rVV10 predicts that a nanosheet of BAs in Fmm2, orthorhombic (number of layers: 3) has a mean distance to the nearest neighbour of 1.968 Å. PBE predicts that the (110) surface of pyrite-type ZnSe2 in Pa-3 (4.5 Å film) has a mean distance to the nearest neighbour of 2.427 Å, a distance between the film's outermost nuclei of 4.588 Å and a shortest distance between two atoms of 2.399 Å. PBE gives MgZnSe2(11-20) surface in R3m, rhombohedral (16.6 Å thick film) a mean distance to the nearest neighbour of 2.486 Å, a distance between the film's outermost nuclei of 15.04 Å and a shortest distance between two atoms of 2.404 Å. r2SCAN predicts that the (11-20) surface of CdZnTe2 in P3m1 (8.8 Å film) has a mean distance to the nearest neighbour of 2.655 Å, a distance between the film's outermost nuclei of 7.420 Å and a shortest distance between two atoms of 2.577 Å. PBEsol gives the (010) surface of Ta2WMo2 in Fmmm (4.6 Å film) a mean distance to the nearest neighbour of 2.607 Å, a distance between the film's outermost nuclei of 2.323 Å and a shortest distance between two atoms of 2.514 Å. PBE predicts that L11 PtPd(11-20) surface (8.4 Å thick film) has a mean distance to the nearest neighbour of 2.701 Å, a distance between the film's outermost nuclei of 6.959 Å and a shortest distance between two atoms of 2.658 Å. PBE gives the (010) surface of W2TiVO8 in Cmmm (6.9 Å film) (remark: doubtful) a mean distance to the nearest neighbour of 1.910 Å, a distance between the film's outermost nuclei of 6.866 Å and a shortest distance between two atoms of 1.802 Å. PBEsol predicts that α-Fe(110) surface (11.9 Å thick film) has a mean distance to the nearest neighbour of 2.416 Å, a distance between the film's outermost nuclei of 9.873 Å and a shortest distance between two atoms of 2.411 Å. PBE gives MnFeTe2(11-20) surface in P-3m1, trigonal (4.1 Å thick film) a mean distance to the nearest neighbour of 2.679 Å, a distance between the film's outermost nuclei of 3.174 Å and a shortest distance between two atoms of 2.671 Å. r2SCAN predicts that Hf2TaC3(010) surface in Immm, orthorhombic (9.1 Å thick film) has a mean distance to the nearest neighbour of 2.214 Å, a distance between the film's outermost nuclei of 6.898 Å and a shortest distance between two atoms of 2.085 Å. PBE gives CdHgS2(11-20) surface in R3m, rhombohedral (6.3 Å thick film) a mean distance to the nearest neighbour of 2.504 Å, a distance between the film's outermost nuclei of 4.513 Å and a shortest distance between two atoms of 2.469 Å. PBE gives ScTaO4(010) surface in C2/c, monoclinic (16.2 Å thick film) a mean distance to the nearest neighbour of 1.941 Å, a distance between the film's outermost nuclei of 15.56 Å and a shortest distance between two atoms of 1.872 Å. PBE gives Al2Ga3P5(100) surface in I-4m2, tetragonal (7.8 Å thick film) a mean distance to the nearest neighbour of 2.354 Å, a distance between the film's outermost nuclei of 6.318 Å and a shortest distance between two atoms of 2.335 Å. PBEsol predicts that Hf2NiCu(010) surface in Amm2, orthorhombic (8.1 Å thick film) has a mean distance to the nearest neighbour of 2.558 Å, a distance between the film's outermost nuclei of 6.749 Å and a shortest distance between two atoms of 2.498 Å. LDA predicts that NaLuS2(11-20) surface in R-3m, rhombohedral (7.6 Å thick film) has a mean distance to the nearest neighbour of 2.577 Å, a distance between the film's outermost nuclei of 5.883 Å and a shortest distance between two atoms of 2.491 Å. PBEsol predicts that the (100) surface of AlNbO4 in P21 (4.9 Å film) has a mean distance to the nearest neighbour of 1.838 Å, a distance between the film's outermost nuclei of 4.419 Å and a shortest distance between two atoms of 1.795 Å. PBEsol gives Ti2TaAl3(110) surface in Pmmm, orthorhombic (4.6 Å thick film) a mean distance to the nearest neighbour of 2.735 Å, a distance between the film's outermost nuclei of 2.582 Å and a shortest distance between two atoms of 2.620 Å. PBEsol predicts that Y2ScInN4(11-20) surface in R3m, rhombohedral (6.7 Å thick film) has a mean distance to the nearest neighbour of 2.157 Å, a distance between the film's outermost nuclei of 5.069 Å and a shortest distance between two atoms of 2.053 Å. r²SCAN+D3(BJ) predicts that a nanosheet of 2H-WSSe (number of layers: 2) has a mean distance to the nearest neighbour of 2.449 Å, a height between the outermost atoms of 9.619 Å and a mean spacing of the layers of 6.393 Å. r2SCAN predicts that IrGe(001) surface in Pnma, orthorhombic (12.5 Å thick film) has a mean distance to the nearest neighbour of 2.463 Å, a distance between the film's outermost nuclei of 11.15 Å and a shortest distance between two atoms of 2.434 Å. PBEsol predicts that c-BN(110) surface (8.9 Å thick film) has a mean distance to the nearest neighbour of 1.520 Å, a distance between the film's outermost nuclei of 7.645 Å and a shortest distance between two atoms of 1.454 Å. PBEsol predicts that MnP-type NiSi(100) surface (10.2 Å thick film) has a mean distance to the nearest neighbour of 2.264 Å, a distance between the film's outermost nuclei of 9.273 Å and a shortest distance between two atoms of 2.224 Å. PBEsol predicts that Pb5S4Se(11-20) surface in R-3m, rhombohedral (8.4 Å thick film) has a mean distance to the nearest neighbour of 2.744 Å, a distance between the film's outermost nuclei of 6.332 Å and a shortest distance between two atoms of 2.726 Å. LDA gives Al5P4As(11-20) surface in R3m, rhombohedral (7.8 Å thick film) a mean distance to the nearest neighbour of 2.333 Å, a distance between the film's outermost nuclei of 6.551 Å and a shortest distance between two atoms of 2.312 Å.